Computed values

scalar-relativistic MP2 gives an isolated pair of neutral H and Nb atoms (lowest electronic state found, relative to the separate atoms) (remark: not checked against measurements) an energy relative to the separated atoms at R = 0.6 Å of 63.77 eV, an energy relative to the separated atoms at R = 0.7 Å of 37.42 eV, an energy relative to the separated atoms at R = 0.8 Å of 22.28 eV, an energy relative to the separated atoms at R = 0.9 Å of 13.16 eV, an energy relative to the separated atoms at R = 1 Å of 7.396 eV and an energy relative to the separated atoms at R = 1.1 Å of 3.657 eV.
rev-vdW-DF2 predicts that the dissociation of adsorbed Zn(N(CH$_3$)$_2$) into Zn* and N(CH$_3$)$_2$* on W(110) has a Zn–N distance in the transition state, breaking bond of 3.11 angstrom, an imaginary frequency of the transition state (magnitude, rigid slab) of 45 cm-1, a q$_{Bader}$(ads) at the TS of -0.42 e and a zero-point energy correction to the forward activation energy of -0.03 eV.
PBE0-D3(BJ) on r2SCAN+rVV10 geometries gives the reaction Si-CH3 + CH3OH → Si-OCH3 + CH4 of one molecule with one Si-CH3 bond in low-k organosilicate glass (SiCOH) with a 2:3 CH3:Si ratio (Si$_{27}$C$_{18}$O$_{45}$H$_{54}$ supercell) (one representative site, d(Si–C) = 1.85 Å, attacked Si bound to 3 O + 1 C, leaving C to 3 H + 1 Si, ∠Si–C–X = 111°, 111°, 111°) (remark: the glass is a bond-switching model) a computed electronic gap of the cell at k = 0 before the gas molecule enters of 7.97 eV, a computed zone-centre energy gap of the cell before the neighbouring molecule reacts of 7.23 eV, a computed transition-state band gap at Γ of 6.68 eV and a computed Γ-point electronic gap of the cell in the reaction's final state of 7.79 eV.
PBEsol on HSE06 geometries gives interstitial H next to interstitial H in monoclinic ZrO2 (P21/c) (charge +1, spin 1/2, about C1 symmetry, nucleus: Zr with 7 O at 2.13 to 2.25 Å and 1 H at 2.39 Å, with the most spin) (remark: hardly checked against measurements for such a metal; this charge is never the stable one; the orbital term is left out, and may be large; the isotropic part lacks core polarization) an axial hyperfine parameter b of ⁹¹Zr (defined by A∥ = a + 2b) of -8.26 MHz.
r2SCAN-D4//ωB97X-D3(BJ) predicts that the CrO + OH dissociation channel of the isolated CrO(OH) molecule (remark: not checked against measurements) has a bond dissociation energy (BDE) at 0 K of 4.56 eV.
DD-r2SCAN gives interstitial N next to interstitial N in monoclinic HfO2 (P21/c) (in its lowest form at each charge) (remark: not checked against measurements) a transition level ε(+2/0) measured from the VBM of 2.23 eV, a rate of change with pressure of E$_T$ − E$_V$ for the (+2/0) level of -7 meV/GPa and a ∂(E$_{CBM}$ − ε(+2/0))/∂P of 14 meV/GPa.
DFT-r2SCAN predicts that an O atom (bonded to 3 In and 1 Zn; 3.87 Å from the defect) at an O vacancy (charge 0; the missing O was bonded to 1 In and 3 Zn; nearest metals Zn at 1.7 Å, Zn at 1.9 Å, In at 2.0 Å, Zn at 2.5 Å and Ga at 3.5 Å) in InGaZnO$_4$ (amorphous) (remark: not checked against measurements; a learned potential made the glass; it may ionize in a larger cell; with the core hole its sign may differ) has an initial-state O 1s core-level binding energy shift relative to the O average in the defect-free film of -0.26 eV and an initial-state O 1s core-level binding energy shift relative to the same atom in the defect-free structure of 0.06 eV.
DFT-r2SCAN predicts that an O atom (bonded to 2 In and 1 Ga; 3.89 Å from the defect) at interstitial H (charge -1; as a hydroxyl; nearest metals In at 2.5 Å, In at 2.7 Å, Zn at 2.8 Å, Zn at 2.8 Å and In at 2.9 Å) in amorphous In-Ga-Zn oxide (In:Ga:Zn = 2:1:1) (remark: such values missed their lab check; a learned potential made the glass; the structure isn't a minimum in HSE06; metals trap two of the electrons, and in HSE06 such forms are almost never as stable as charge +1; includes a lasting rearrangement of the glass) has a ¹⁷O QCC (C_Q) of 5.42 MHz and a quadrupole asymmetry parameter η of 0.09.
r2SCAN on HSE06 geometries gives platinum replacing silicon (PtSi) in low quartz (silica) (net charge 0, spin quantum number 1, approx. C2 local symmetry) a total oxygen spin population of 1.00 electrons, a total platinum spin population of 0.99 electrons and a total silicon spin population of 0.01 electrons.
r2SCAN+rVV10//rev-vdW-DF2 predicts that the reaction MoCp2* → Mo(cyclo[CCHCHCHCH])(Cp)* + H* on Si-terminated Mo3Si(110) (remark: the same calculation in rev-vdW-DF2 missed its lab check) has an activation barrier relative to the adsorbed reactant of 0.44 eV.
rev-vdW-DF2 predicts that adsorbed CH$_2$C(CH)CH$_2$O on Ru(10-15) has an adsorbate net charge from Bader charge analysis of -1.10 e, a Δφ on adsorption at 1.35 nm² per adsorbate of -0.29 eV and a highest unscaled harmonic adsorbate frequency ω$_{max}$ of 3015 cm-1.
DFT-r2SCAN predicts that slip by 1/3[-12-10] on the (10-10) plane in Mg (magnesium) (No. 194) has a modulus of the Burgers vector for this slip of 3.180 angstrom.